{"compound": "H2 adsorption on fluorinated bixbyite In2O3(111), bridging F coverage 3.4 nm⁻²", "system": "adsorbed as the whole molecule, 0.56 per square nanometre", "method": "r²SCAN+rVV10", "shortest nonbonded distance from H of the adsorbed species to In of the substrate surface [Å]": 2.62, "largest change in H-H bond length on adsorption [Å]": 0.010}